Simulation summary

rhombohedral Lu3InC6N12 (R3, No. 146) was studied in PBEsol, where its E_f equals -0.60 eV atom⁻¹.

Within RPA@r²SCAN, hexagonal AuIn (P63/mmc, No. 194) is found to have an E_f of -0.22 eV atom⁻¹. In the lab, AuIn (phase not stated) shows a formation enthalpy of -10.8 kcal/mol (298.15 K).

Within r2SCAN, monoclinic CuHg2GaTeS3 (Cm, No. 8) is found to have an E_f of -0.39 eV atom⁻¹.

Within MACE-MPA-0 (machine-learned potential), tetragonal TaVWRu (P4mm, No. 99) is found to have an E_f of -0.24 eV atom⁻¹.

cubic Mg3GeN (Pm-3m, No. 221) was studied in r2SCAN, where its E_f equals -0.52 eV atom⁻¹.

Within vdW-DF-cx, hexagonal TaRhPt (P63/mmc, No. 194) is found to have an E_f of -0.57 eV atom⁻¹.

Within HSE06, tetragonal MgZnTe2 (I-42d, No. 122) is found to have an E_f of -0.81 eV atom⁻¹.

Within r2SCAN, TiNi (P4/nmm) is found to have an E_f of -0.28 eV atom⁻¹. As measured, TiNi (phase not stated) has a formation enthalpy of -67 kJ/mol (298 K).

Within r²SCAN+SOC, Ag2Cu (P4/mmm) is found to have an E_f of 0.08 eV atom⁻¹.

trigonal Sn2TeSe6 (P-31m, No. 162) was studied in r²SCAN+D3(BJ), where its E_f equals -0.29 eV atom⁻¹.

orthorhombic Ti2Ni5Pd (C222, No. 21) was studied in PET-OMat-S (machine-learned potential), where its E_f equals -0.44 eV atom⁻¹.

Within TPSS, tetragonal ZrZn2Ga (P4/mmm, No. 123) (remark: doubtful: it includes the strain energy of another functional's geometry) is found to have an E_f of -0.46 eV atom⁻¹.

tetragonal LaAuZnGa2 (I-4m2, No. 119) was studied in vdW-DF-cx, where its E_f equals -0.61 eV atom⁻¹.

Within PBEsol, monoclinic MgHg2Zn3S6 (Cm, No. 8) is found to have an E_f of -0.71 eV atom⁻¹.

rhombohedral Ga2Al2PN3 (R3m, No. 160) was studied in r2SCAN, where its E_f equals -0.79 eV atom⁻¹.

Within r2SCAN, monoclinic ScHOSe (P21/m, No. 11) is found to have an E_f of -2.01 eV atom⁻¹.

ilmenite-type ZnGeO3 (R-3) was studied in PBEsol, where its E_f equals -1.66 eV atom⁻¹.

Within r2SCAN, Ca2PtInN (P4/mmm) is found to have an E_f of -0.61 eV atom⁻¹.

Al3B2As4Sb (R3m) was studied in HSE06, where its E_f equals -0.06 eV atom⁻¹.

trigonal Zr2N (P-3m1, No. 164) was studied in RPA@r²SCAN (remark: doubtful: it includes the strain energy of another functional's geometry), where its E_f equals -1.27 eV atom⁻¹.

Within PET-OMat-S (machine-learned potential), rhombohedral MnNi4Ga3 (R-3m, No. 166) is found to have an E_f of -0.33 eV atom⁻¹.

Within OFR2, tetragonal PdCu4 (I4/m, No. 87) is found to have an E_f of -0.06 eV atom⁻¹.

Within r2SCAN, tetragonal Sr3CaF8 (I4/mmm, No. 139) is found to have an E_f of -4.23 eV atom⁻¹.

rhombohedral CdHgZn5S7 (R3m, No. 160) was studied in PET-OMAD-S+D3(BJ) (machine-learned potential), where its E_f equals -0.73 eV atom⁻¹.

Within AM05, tetragonal HfCuSn (P4/nmm, No. 129) is found to have an E_f of -0.25 eV atom⁻¹.

YAlSi2 (P-3m1) was studied in LDA (remark: doubtful: it includes the strain energy of another functional's geometry), where its E_f equals -0.50 eV atom⁻¹.

Within vdW-DF3-opt2, tetragonal TiRu5Al4 (P4/mmm, No. 123) (remark: doubtful: it includes the strain energy of another functional's geometry) is found to have an E_f of -0.67 eV atom⁻¹.

Within PET-OMAD-S (machine-learned potential), SrPdP (P63/mmc) is found to have an E_f of -1.03 eV atom⁻¹.

Within PBEsol, rhombohedral SrY2P (R-3m, No. 166) is found to have an E_f of -0.75 eV atom⁻¹.

trigonal MgZn3Te4 (P3m1, No. 156) was studied in PBEsol, where its E_f equals -0.49 eV atom⁻¹.

Within BEEF-vdW, tetragonal YVIr2Al (I-4m2, No. 119) is found to have an E_f of -0.72 eV atom⁻¹.

orthorhombic Pb4SeTe3 (Cmmm, No. 65) was studied in r2SCAN, where its E_f equals -0.54 eV atom⁻¹.